Computed values

m-HfO₂, N_O–Al_Hf, charge +1, spin 1/2, on the O site with 3 Hf at a mean 2.08 Å, about C1 symmetry, nucleus: O with 1 Al at 1.87 Å and 2 Hf at 2.07 to 2.10 Å, 2.47 Å from the atom with the most spin by HSE06 (remark: this charge is never the stable one) => a_iso(¹⁷O) -20.1 MHz, A_dip(¹⁷O) (A∥ = A_iso + 2A_dip) -5.20 MHz, e²qQ/h for ¹⁷O -1.72 MHz, EFG asymmetry parameter η 0.57, atomic spin population (Voronoi partitioning) 0.031 electrons, s-projected spin magnetization within the atom's PAW sphere 0.002 electrons
Ta (Im3̄m), migration of the hydrogen interstitial, H₂ pressure of 1 bar, dilute-solution approximation, neglecting tunneling and compound formation by RPBE + harmonic transition-state theory on rescaled r²SCAN geometries and vibrations (remark: the same calculation in r2SCAN missed its lab check on activation energies; beyond the dilute limit, so only a formal value) => log10 P (permeability in atoms/m/s, T = 100 °C) 19.8, log10 P (permeability in atoms/m/s, T = 400 °C) 19.5, log10 P (permeability in atoms/m/s, T = 800 °C) 19.4
amorphous Al2O3 with 7.2 OH per nm², reaction PhPO3H2 → PC6H6O3* + H* (PhPO3H2 = phenylphosphonic acid), 1.11 nm² cell by ωB97M-V//r²SCAN+rVV10 (remark: not checked against measurements; one patch of a glass that a learned potential made; the slab has a lower form) => reaction energy before product desorption, relative to the separated reactants -2.62 eV
splitting of a free W(O)H molecule into neutral WO and H fragments by r²SCAN-D4//ωB97X-D3(BJ) (remark: not checked against measurements; a ground state's spin is unsure) => bond strength (BDE, 0 K) 3.09 eV
gas-phase dissociative ionization e⁻ + SnCl2(NEt2) → SnCl(NEt2) + Cl⁺ + 2 e⁻ by r²SCAN-D4//ωB97X-D3(BJ) (remark: not checked against measurements) => thermodynamic energy threshold E_thr at 0 K 15.50 eV
gas-phase ion-pair formation e⁻ + ZrCpBr → ZrBr⁺ + Cp⁻ + e⁻ by B2GP-PLYP-D3(BJ)//ωB97X-D3(BJ) (remark: not checked against measurements) => thermodynamic energy threshold E_thr at 0 K 9.80 eV
one In-for-Si substitution 2.5 Å deep in tetragonal MoSi₂(112) with Si termination by rev-vdW-DF2 => vertical offset of In above the highest atoms of the clean substrate -2.38 angstrom, shift of In from its lattice site 0.11 angstrom, nearest-neighbor In–Si distance 2.62 angstrom, nearest-neighbor In–Mo distance 2.71 angstrom, In Bader charge 0.23 e, maximum displacement of the host atoms 0.36 angstrom
unimolecular gas-phase decomposition of BF₃(NH₃) to BF₃ + NH₃ by ωB97M-V//ωB97X-D3(BJ) (remark: not checked against measurements) => bond strength (BDE, 0 K) 0.83 eV
cleavage of adsorbed SiClI₂ into adsorbed SiClI and one I adatom on the Si-terminated (021) face of TiSi₂ in the C49 structure (lattice constants ordered a < c < b) by harmonic transition-state theory on rev-vdW-DF2 (remark: this method missed its lab check on barriers; the surface itself rearranges; an adsorbate has partly split; the barrier may be far too high, as the path may not begin at the reactant's lowest pose) => log10(kf/s⁻¹) at 200 °C 7.6, log10(kf/s⁻¹) at 300 °C 8.6, log10(kf/s⁻¹) at 400 °C 9.3
gas-phase reaction MoOF4 + Si(OH)(NH2)3 → MoO(OSi(NH2)3)F3 + HF, second reactant: a molecular model of a silanol on nitride; surface modeled: silicon nitride by r²SCAN-D4//ωB97X-D3(BJ) (remark: not checked against measurements) => activation enthalpy ΔH‡ at 298 K for the singlet pathway from isolated reactants -12.5 kJ mol⁻¹
gas-phase reaction Al(CH2CHCH2)Cl2 → Al(CH2CHCH)Cl + HCl by r²SCAN-D4//PBE0-D3(BJ) (remark: the same calculation in ωB97M-V missed its lab check on main-group barriers; the saddle lies below the separated products) => activation enthalpy ΔH‡ at 298 K, one step 218.7 kJ mol⁻¹
amorphous SiO₂ with 4.1 OH per square nanometre, following O-H* + MoOCl₄ → O-MoOCl₃* + HCl, reaction MoOCl3* + H2 → MoHOCl2* + HCl, 1.45 nm² supercell, gas pressure 10 Pa by transition-state theory on ωB97M-V//r²SCAN+rVV10 (remark: not checked against measurements; one patch of a glass that a learned potential made; the slab has a lower form) => Arrhenius activation energy of the reaction from the adsorbed state at 250 °C 1.22 eV, log10 of the rate constant from the adsorbed state in s⁻¹ at 250 °C -2.8, log10 of the back-reaction rate constant in s⁻¹ at 250 °C 4.0, Arrhenius activation energy of the gaseous product's desorption step, 250 °C 0.30 eV, log10 of the first-order rate constant for desorption of the gaseous product in s⁻¹ at 250 °C 11.8, decadic logarithm of the reaction probability per incident molecule at 250 °C -14.7
Si–Si bond rupture in aqueous medium with OH⁻ as the etching species (silicon represented by the cluster Si(OH)₃–SiH₃), 1 M etchant, 6 more waters treated explicitly, associative channel, distinct from the lowest-lying path found by LC-ωPBE-D3(BJ)/SMD//B3LYP-D4 (remark: this method missed its lab check) => largest free energy barrier at 25 °C measured from the reactants or any preceding minimum 57.8 kJ mol⁻¹
CaPtIn₂ (Cmcm), r2SCAN-optimized geometry with lattice parameters a < c < b by HSE06 + Boltzmann transport with a constant mean free path (remark: the same calculation in r2SCAN missed its lab check) => ordinary Hall coefficient R0 at 295 K in a weak field parallel to a (negative for electron-like carriers) 0.221 ×10⁻¹⁰ m³/C, low-field Hall coefficient R0 for H ∥ b at T = 295 K 2.71 ×10⁻¹⁰ m³/C, low-field ordinary Hall coefficient RH at 295 K for B ∥ c -1.81 ×10⁻¹⁰ m³/C, ordinary Hall effect (OHE) coefficient averaged over orientations at 295 K (weak field, negative for electrons) 0.373 ×10⁻¹⁰ m³/C
zinc blende Si₀.₅Ge₀.₅, Bᵢ, alloy with ordered site occupancy, spin-only moment 1 μ_B at charge state 0, 0 μ_B at charge state -1, higher-energy metastable configuration at charge state 0 by HSE06 (remark: one charge is never the lowest (negative U)) => acceptor level (0/-1) above Ev 0.47 eV, acceptor level (0/-1) below Ec 0.62 eV
gas-phase dissociation CrO2HEt⁺ (rearranged) → CrO2Et + H⁺ by ωB97M-V//ωB97X-D3(BJ) (remark: not checked against measurements; unsure, as CCSD(T) disagrees; the double hybrid and the other functionals disagree) => energy change on dissociation at 0 K 8.80 eV
MoP (P6̄m2), migration of the hydrogen interstitial, without tunneling correction, parallel to [001] (fastest direction), H₂ pressure of 1 bar, dilute-solution approximation, ignoring compound precipitation by r²SCAN+rVV10 + harmonic transition-state theory on rescaled r²SCAN geometries and vibrations (remark: not checked against measurements) => log10 P (permeability in atoms/m/s, T = 100 °C) -6.1, log10 P (permeability in atoms/m/s, T = 400 °C) 5.2, log10 P (permeability in atoms/m/s, T = 800 °C) 10.5
gas-phase reaction Al(CH3CH(CH3)O)(CH3)2 + cyclo[OSiH2OSiH2OSiH2] → Al(OSiH2OSiH2OSiH2CH3)(CH3CH(CH3)O)(CH3), second reactant: a molecular model of a siloxane ring of three Si; surface modeled: silica by r²SCAN-D4//ωB97X-D3(BJ) (remark: not checked against measurements; the new group bends back onto the metal, which a surface may not allow) => ΔH_rxn at 298 K -134.0 kJ mol⁻¹
amorphous WO₃, OH coverage 4.1 nm⁻² (native WOx model), MoF6 adsorbed, 1.46 nm² supercell, gas pressure 10 Pa by transition-state theory on rev-vdW-DF2//r²SCAN+rVV10 (remark: not checked against measurements; one patch of a glass that a learned potential made) => log10 of the equilibrium fractional coverage by the intact molecule at 250 °C, ignoring reactions -8.5
amorphous InGaZnO4 (cooled at 270 K/ps), 14 O atoms (those within 4 Å of the defect) at an O vacancy holding two H (charge 0; as two H on metals; the missing O was bonded to 1 In, 1 Ga and 2 Zn; nearest metals Ga at 1.8 Å, Zn at 2.0 Å, In at 2.2 Å, Zn at 2.3 Å and In at 3.6 Å) by r2SCAN (remark: not checked against measurements; a learned potential made the glass) => initial-state contribution to the mean oxygen 1s binding-energy shift from the same atoms in the absence of the defect 0.03 eV
PF₃⁻ loss from Ir(PF₃)₄⁻ to form Ir(PF₃)₃ in the gas phase by ωB97M-V//ωB97X-D3(BJ) (remark: not checked against measurements) => energy change on dissociation at 0 K 6.11 eV
B substituting for one Ru atom 2.3 Å beneath the stepped Ru(101̄5) surface by BEEF-vdW on rescaled rev-vdW-DF2 geometries (remark: the same calculation in rev-vdW-DF2 missed its lab check on pure metals) => E_form(B_Ru) with respect to BH₃(g) − 3/2 H₂(g) and solid Ru 0.29 eV, impurity segregation energy, E(this site) − E(same site type 3.9 Å deep) -0.76 eV
gas-phase Ru(C₆H₆)···Si(OH)(NH₂)₃ prereaction complex leading to RuH(OSi(NH₂)₃)(C₆H₆), triplet; second reactant: a molecular model of a silanol on nitride; surface modeled: silicon nitride by PBE0-D3(BJ)//ωB97X-D3(BJ) (ωB97X-V for some structures) (remark: not checked against measurements) => H − H(separated reactants) at 298 K -116.3 kJ mol⁻¹
reaction Ni(acac)2(g) + 5 AlH(CH3)2(g) → NiAl3(s) + 2 AlH2(acac)(g) + 2/7 CH2CCHCCH(g) + 29/14 H2(g) + 60/7 CH3(g), acac: acetylacetonate by r²SCAN+rVV10//rev-vdW-DF2 (remark: this method missed its lab check, putting depositions too far uphill) => electronic energy change of the reaction, ΔE 9.08 eV, ΔG_rxn (200 °C, each gas at 1 bar) 4.30 eV, ΔG_rxn (300 °C, each gas at 1 bar) 3.49 eV, ΔG_rxn (400 °C, each gas at 1 bar) 2.69 eV
La/Ta-codoped ZrO₂ in the antipolar Pbca phase, 6.25 cation% La and 6.25 cation% Ta, zero pressure, one Zr₂₈La₂Ta₂O₆₄ SQS by r²SCAN+rVV10 (remark: not checked against measurements) => shortest cell edge in the pseudocubic setting 5.068 angstrom, median of the three pseudocubic lattice parameters 5.115 angstrom, longest pseudocubic lattice constant 5.275 angstrom
Si₃N₄ in the amorphous state, reaction Si-N + NH3 → Si-NH2 + H-N of one molecule with one Si-N bond, for cleavage of one 1.8 Å bond selected for a low transition-state energy, where the attacked Si has 4 N neighbors and the departing N has 3 Si neighbors, with angles of 114° and 115° to the bond at that N by transition-state theory on r²SCAN+rVV10 (remark: not checked against measurements; a learned potential made the glass; other bonds change too; includes the molecule's move from another atom, where it may react more easily; the attacked bond doesn't fully break; no tunnelling or back reaction) => common logarithm of the preexponential factor A in s⁻¹ (T = 25 °C, zero-point contribution included) 14.2, intrinsic rate constant at 400 °C with the molecule in place at the bond (log10 of the value in s⁻¹) 1.1, common logarithm of the preexponential factor A in s⁻¹ (T = 400 °C, zero-point contribution included) 13.5, intrinsic rate constant at 900 °C with the molecule in place at the bond (log10 of the value in s⁻¹) 6.2, common logarithm of the preexponential factor A in s⁻¹ (T = 900 °C, zero-point contribution included) 13.3
clean (111) surface of rhodium, Si atom (in Cl2Si; bonded to 2 Cl, and to 3 Rh of the surface) of reacted SiH2Cl2 (split into Cl2Si (on Rh) and 2 × H (on Rh)), adsorbed at an areal density of 1.01/nm² by r²SCAN ΔSCF on r²SCAN+rVV10 geometries (remark: its lab check passed, but had no case like this; other products may be lower) => EB(Si 2p3/2) (EF = 0, calibrated to one experimental line) 100.42 eV
gaseous Pt(OAc)2⁻, doublet, anion of: bis(acetato)platinum by ωB97X-D3(BJ) => min. Pt-O distance (centre to ligand) 2.056 angstrom, longest Pt–O distance from the central atom to a ligand 2.781 angstrom, smallest oxygen–platinum–oxygen angle 52 degrees, maximum O-Pt-O angle 180 degrees
gas-phase reaction Sc(OSiMe3)3 → Sc(OSiMe3)2 + OSiMe3 by ωB97M-V//PBE0-D3(BJ) (remark: not checked against measurements) => reaction enthalpy for bond cleavage at 298 K 550.9 kJ mol⁻¹, ΔrG (298 K, 1 bar) 504 kJ mol⁻¹, ΔrG (500 K, 1 bar) 469 kJ mol⁻¹, ΔrG (700 K, 1 bar) 434 kJ mol⁻¹
one Ta atom on free-standing pristine monolayer GaSe by HSE06+rVV10 on r²SCAN+rVV10 geometries (remark: not checked against measurements; the highest hop lies on one face, not in the crossing; a lower state that displaces an atom of the sheet isn't counted) => out-of-plane migration barrier through the layer, starting at the deepest site 3.31 eV
polar orthorhombic (Pca21) ZrO2 with Sb on 18.8% of the cation sites and compensating vacancies on 4.69% of the O sites, stress-free, one quasi-random Zr26Sb6O61 cell, single domain, axis 1 the long one and 3 along the polarization as counted from fluorite by r2SCAN (remark: not checked against measurements) => C11 248 GPa, C22 282 GPa, C33 294 GPa, C23 103 GPa, C13 73 GPa, C12 95 GPa
the aqueous cleavage of the Si-Br bond of Si(SiH3)3-Br (a cluster model of silicon after a halogen's etch) by HF2⁻, 3 further explicit waters, etchant at 1 mol/L, associative path by ωB97M-V/C-PCM//B3LYP-D4 (remark: this method missed its lab check; no saddle was found, so a constrained structure stands in for it) => activation free energy from the separated reactants to the first transition state (Si–F bond formation) at 25 °C 35.3 kJ mol⁻¹, G_rel(TS2) at 25 °C (Si–Br bond rupture, isolated reactants = 0) 21.8 kJ mol⁻¹